DFT results

We ran DFT (PBE) on zinc-blende AlP (F-43m) (-0.8% biaxial strain in the (001) plane) and found that its density is 2.319 g/cm³, its mean distance to the nearest neighbour is 2.380 Å, its shortest distance from Al to its first shell of neighbours is 2.380 Å, its longest distance from Al to its first shell of neighbours is 2.380 Å and its strain normal to the (001) plane is 0.775 %. When unstrained AlP (cubic, F-43m) is measured, the density is 2.4 g/cm³ (300 K).

We ran DFT (LDA) on MgZnO<sub>2</sub> (Pmc2<sub>1</sub>, orthorhombic) (uniaxial ε_[100] = +1.6%, ε<sub>⊥</sub> = 0) and found that its hole mass (harmonic mean over directions) is 1.014 m_e, its energy relative to the unstrained cell is 1.925 meV/atom and its uniaxial stress, positive in tension is 3.294 GPa.

When Sn<sub>2</sub>SeTe (Amm2, orthorhombic) (+3% equibiaxial strain in (001)) is calculated with rev-vdW-DF2, the volume is 31.1 Å³ per atom.

We ran DFT (PBEsol) on W<sub>3</sub>Re (P2/m, monoclinic) (-1% equibiaxial strain in (001)) and found that its density of states within about 0.2 eV of the Fermi level is 0.707 states/eV per atom, its mean Fermi velocity is 6.205 10⁵ m/s, its energy relative to the unstrained cell is 5.691 meV/atom and its mean in-plane stress, positive in tension is -5.941 GPa.

We ran DFT (PBEsol) on ScInN2 (R-3m) (-1.5% uniaxial strain along [0001]) (remark: doubtful) and found that its hole mass (harmonic mean over directions) is 0.607 m_e.

We ran RPBE on CoNi<sub>2</sub>Si<sub>6</sub> (Immm, orthorhombic) (-0.75% equibiaxial strain in (001)) and found that its density of states at the Fermi level is 0.141 states/eV per atom.

When Rb<sub>2</sub>Mg<sub>2</sub>SbBi (P4mm, tetragonal) (uniaxially strained by -2% along [001]) is calculated with PBE+D3(BJ), the theoretical band gap is 0.74 eV.

We ran DFT (PBEsol) on tetragonal BaTiO3 (P4mm) (+2% uniaxial strain along [100], other dimensions held) and found that its lowest optical phonon at the zone centre (negative if imaginary) is -217.7 cm⁻¹.

We ran DFT (PBEsol) on InAlN2 (P3m1) (-0.5% biaxial strain in the (0001) plane) and found that its lattice constant a is 3.291 Å, its lattice constant c is 5.465 Å, its density is 5.503 g/cm³, its mean distance to the nearest neighbour is 1.950 Å, its shortest distance from N to its first shell of neighbours is 1.865 Å and its longest distance from N to its first shell of neighbours is 2.174 Å.

When TaW2ReSe8 (Pmm2) (-1.6% uniaxial strain along [001]) is calculated with PBE+D3(BJ), the theoretical band gap is 0.00 eV.

When trigonal Se (P3<sub>2</sub>21, trigonal) is calculated with DFT (LDA), the hole mass (harmonic mean over directions) is 0.445 m_e. When it is measured, the hole mass is 1.4 m_e (trigonal, density-of-states).

We ran DFT (PBEsol) on YSc<sub>2</sub>In<sub>3</sub>N<sub>6</sub> (C2/m, monoclinic) (uniaxially strained by -0.8% along [010]) (remark: doubtful: the gap is so narrow that the bands may be inverted) and found that its mean electron mass is 0.08 electron masses.

We ran MACE-MPA-0 (machine-learned potential) on NbHf2C2N (P3m1) (remark: without LO-TO splitting) and found that its top optical phonon is 592 cm⁻¹.

We ran DFT (r2SCAN) on K<sub>2</sub>TaVO<sub>6</sub> (Fm-3m, cubic) and found that its bulk modulus is 201 GPa.

When CoCu2Al (P4/mmm) is calculated with DFT (PBE), the net moment is 0.32 μB per atom.

We ran DFT (r2SCAN) on GaAlPSb (Pmm2, orthorhombic) and found that its hole mass (harmonic mean over directions) is 0.195 m_e, its shear modulus (Hill average) is 41.78 GPa, its Young's modulus (Hill average) is 104.1 GPa, its Poisson's ratio (Hill average) is 0.246 and its Vickers hardness (empirical estimate) is 6.308 GPa.